DFT-r2SCAN run on Y5As2O10Cl [C2/m] finished: average QTAIM charge of Y = 2.25 e, average QTAIM charge of As = 1.73 e, average QTAIM charge of O = -1.39 e, average QTAIM charge of Cl = -0.81 e
r²SCAN+rVV10 run on C6H14N8O4 [P21/c] finished: NN H–N separation = 1.01 Å, NN C–O separation = 1.25 Å, NN C–N separation = 1.33 Å
r²SCAN+rVV10 run on Y2S [P4/nmm] finished: 4d orbital population per Y atom (occupied states) = 2.1, DOS-weighted average of E − EF over occupied Y 4d states = -2.13 eV, 3p orbital population per S atom (occupied states) = 4.6, DOS-weighted average of E − EF over occupied S 3p states = -5.30 eV
DFT-HSE06 run on TiMnLaSrO6 [P1] finished: computed energy gap = 2.74 eV